Calculations on an ordered monolayer of the thiol C12H23F3S (R-SH → RS* + H*, R = 12,12,12-trifluorododecyl, H* on a surface anion) on bare (0001)-oriented α-Al2O3 substrate (surface density 2.56 molecules per nm², 1 in each cell) with optB88-vdW on rev-vdW-DF2 geometries (remark: this kind of calculation missed its lab check; such changes were mostly too negative) yield a Φ_coated − Φ_uncoated (step in E_vac at zero band bending) of 1.33 eV.
With r²SCAN + T-matrix and Boltzmann transport, we obtain for the Sc(In) defect in ZnInGaO4 (IGZO) (space group R3m) (ordered supercell, charge state 0, 1E+20 defects/cc, isotropic average) (remark: this method missed its lab check; the real, disordered material conducts heat much less well; probably a little high, from the phonon mesh) a relative decrease in lattice thermal conductivity κL at 300 K of 5.3 % and a thermal resistivity increment ΔW (300 K) of 2.2 m K/kW.
With scalar-relativistic r²SCAN, we obtain for an isolated pair of neutral As and Te atoms (lowest electronic state found, the interaction energy over the bare nuclei's repulsion) (remark: not checked against measurements) a screening function χ at an internuclear separation of 0.3 Å of 0.124, a screening function χ at an internuclear separation of 0.35 Å of 0.0980, a screening function χ at an internuclear separation of 0.45 Å of 0.0625, a screening function χ at an internuclear separation of 0.5 Å of 0.0501, a screening function χ at an internuclear separation of 0.6 Å of 0.0339 and a screening function χ at an internuclear separation of 0.7 Å of 0.0237.
Calculations on substitutional C (C_Mo) in the off-centre configuration in Mo5Si3 (pentamolybdenum trisilicide) (space group I4/mcm) (the 16k Mo site) with r²SCAN (remark: not checked against measurements) yield a relative formation energy of C (most stable site = 0) under extreme Mo-rich conditions, at which a native defect forms at no energy cost of 2.62 eV, a relative formation energy of C (most stable site = 0) under extreme Si-rich conditions, at which a native defect forms at no energy cost of 0.72 eV and an E_f − E_f,min for C sites at mid-range chemical potentials of 1.24 eV.
Calculations on the Rh(Cu) defect in Cu (copper) (space group Fm-3m) with RPBE + defect scattering theory yield a specific residual resistivity (dilute limit) of 3.51 μΩ cm per at.%.
With ωB97M-V//ωB97X-D3(BJ), we obtain for the MoOBr⁺ + Br + 2e⁻ channel in electron ionization of gaseous MoOBr2 (remark: not checked against measurements) a 0 K thermochemical threshold energy of 11.89 eV.
Calculations on a C atom (in C5H5Ru; bonded to H, 2 C and Ru; one of 5 alike) of the adsorbed product of the step O-H* + RuCp2 → O-Ru(C5H5)* + CpH on OH-terminated m-HfO2(-111) (terminal OH: 2.3 nm⁻², bridging OH: 2.3 nm⁻²) (areal coverage of 0.76 per square nanometer) with HSE06 ΔSCF on r²SCAN+rVV10 geometries (remark: its lab check passed, but had no case like this; the product may have lower forms) yield a C 1s core-electron binding energy (CEBE) from the adsorbate-free substrate's vacuum level on a scale anchored to one measured line of 290.11 eV.
Calculations on the gas-phase dissociative electron attachment e⁻ + MoCpH(CO)3 → MoCpH(CO)2⁻ + CO with r²SCAN-D4//ωB97X-D3(BJ) (remark: not checked against measurements) yield a 0 K thermochemical threshold energy of 0.46 eV.
Calculations on the surface reaction CH3C(CH3)NH_ads → CH3C(CH3)N_ads + H_ads on single-crystal W(110) with optB88-vdW//rev-vdW-DF2 (remark: not checked against measurements) yield an energy of reaction with all species adsorbed separately of -1.00 eV.
With transition-state theory on HSE06-D3(BJ)//r²SCAN+rVV10, we obtain for the reaction O-H* + Hf(OtBu)4 → O-Hf(OtBu)3* + tBuOH (Hf(OtBu)4 = tetrakis(tert-butoxo)hafnium) on β-Si3N4(0001) with 6.0 × 10¹⁴ cm⁻² OH and 6.0 × 10¹⁴ cm⁻² NH (1.50 nm² slab cell, gas phase at 10 Pa) (remark: r2SCAN+rVV10 missed its lab check on sticking probabilities; the slab has a lower form) a lg(r_net / s⁻¹) per site, competing pathways excluded, T = 150 °C of 1.0, a lg(r_net / s⁻¹) per site, competing pathways excluded, T = 250 °C of -0.5, a lg(r_net / s⁻¹) per site, competing pathways excluded, T = 350 °C of -1.5 and a lg(r_net / s⁻¹) per site, competing pathways excluded, T = 450 °C of -2.2.
With HSE06 on r²SCAN geometries, we obtain for bulk SiGe (F-43m) in which Bi substitutes for 6.25% of the Ge (N_Bi = 1.5×10²¹ cm⁻³) (non-SOC calculation, ordered alloy host at its undoped r2SCAN lattice constants, periodic neutral impurity array) (remark: this method missed its lab check) a computed shift in bandgap energy from the undoped to the doped crystal (host-like band edges) of -0.149 eV.
Calculations on the band of the rock of CH3 bonded to Si (mixed with the wag of SiH2 bonded to C and Ge; the higher in wavenumber of 2 such; 2 modes per cell) at the reacting site after the step SiH3CH3(g) → SiH2CH3* + H* (at the two atoms of one dimer (bare Ge and bare Ge)) on Si(001)-2×1 with adsorbed H on all spectator sites (2.4 nm² surface cell) with rev-vdW-DF2 (remark: the product may have lower forms) yield a harmonic freq. (intensity-weighted avg.) of 838 cm⁻¹.
Calculations on the gas-phase dissociative electron attachment e⁻ + Se(iPr)Cl → Se(iPr)⁻ + Cl with B2GP-PLYP-D3(BJ)//ωB97X-D3(BJ) (remark: not checked against measurements) yield a 0 K thermochemical threshold energy of 0.83 eV.
With PBE0-D3(BJ)//ωB97X-D3(BJ), we obtain for the gas-phase ion-pair formation e⁻ + TaO(NH2) → Ta(NH2)⁺ + O⁻ + e⁻ (remark: not checked against measurements; a ground state's spin is unsure) a 0 K thermochemical threshold energy of 13.29 eV.
Calculations on the Al-O bond-breaking reaction in aqueous etching of Al silicate by the Cl⁻ ion (cluster model Al(OH)2(H2O)-OSi(OH)3) (with 3 extra explicit water molecules and 1 M etchant, route where the new group first attaches to the metal) with ωB97M-V/SMD//B3LYP-D4 (remark: this method missed its lab check; the change with temperature is unreliable; the metal has fewer neighbors than in many solids, so may react far more easily than its film; the metal may hold too few waters; ωB97M-V's barriers on metals are below measured ones; forms with a further bridge, which can be much lower, were left out) yield a Gibbs energy of activation at 80 °C taken as the largest increase from the reactants or any preceding minimum of 56.3 kJ mol⁻¹ and a log10 of the per-bond transition state theory rate in s⁻¹ at 80 °C in 1 M etchant of 4.5.
Calculations on the initial uptake of MoO2Cl2 after the inhibitor (dimethylamino)trimethylsilane (100 Pa; a layer with a one-molecule gap in each cell wherever it stays) on pristine Co(0001) compared to a-HfO2 with a surface OH density of 6.7 per nm² (precursor gas at 10 Pa) with transition-state theory on r²SCAN+rVV10 (no better than guessing on published processes) (remark: this method missed its lab check on sticking probabilities; first steps on ideal surfaces, not a film's selectivity; one patch of a glass that a learned potential made; this approach missed its lab check on selectivity; uptake on Co(0001) is rough) yield a log10(R_Co(0001)/R_HfO2) for uptake at 250 °C of 0.0.